DFT results

Task: estimate the r2SCAN on r2SCAN+rVV10 geometries result for a substrate-free HfO2 film 6 cation layers thick, cut parallel to the (-111) plane of the monoclinic P21/c crystal (bare, doped with 1 Ti for Hf per 44 Å² cell, dopants in the second cation layer) (remark: not checked against measurements).
Answer: solution energy relative to rutile TiO2 and monoclinic HfO2 0.339 eV per Ti and dopant-induced shift in the vacuum-level step ΔE_vac (dopant side minus far side) 0.04 eV